Simulation summary

Compound	Case	Method	Remark	¹³C isotropic hyperfine parameter a_iso [MHz]	¹³C anisotropic hyperfine parameter b (A∥ = a + 2b) [MHz]
beta-carborundum	point defect Au_Si, 3C polytype, charge +1, spin 1, about C1 symmetry, nucleus: C with 3 Si at 1.86 to 1.90 Å and 1 Au at 2.10 Å, 3.46 Å from the atom with the most spin	r2SCAN on HSE06 geometries	the ground state is unsure; in a test radical the isotropic part was over 25% off the all-electron value	21.7	12.3